{"formula": "[Ni(C3H5O3)(H2O)4]+ (solvent: water)", "case": "octahedral, triplet, ligand bound by 1 alcohol OH and 1 carboxyl O, protonated at coordinated alcohol O; ligand, in any protonation state: L-lactate", "xc": "ωB97M-V/SMD//B3LYP-D4 with no outer waters", "intrinsic atomic orbital charge on Ni [e]": 1.40, "intrinsic atomic orbital charge on the L-lactate ligand [e]": -0.77, "mean intrinsic atomic orbital charge per water ligand [e]": 0.09, "intrinsic atomic orbital charge on the most positive H [e]": 0.436, "spin population on Ni": 1.78}
{"formula": "monoclinic HfO2", "sg": "P21/c", "case": "W on Hf's site, net spin 2 μB at charge -2 and 1 μB at charge -3, in a metastable form at charge -2", "xc": "r2SCAN", "remark": "one charge is never the lowest (negative U); the same atoms are lower as another defect; one vibration describes it poorly; such values missed their lab check", "Huang Rhys factor (charge -2, from the geometry of charge -3)": 40, "effective phonon energy (charge -2, along the -2/-3 configuration coordinate) [meV]": 24, "effective phonon energy (charge -3, along the -2/-3 configuration coordinate) [meV]": 29}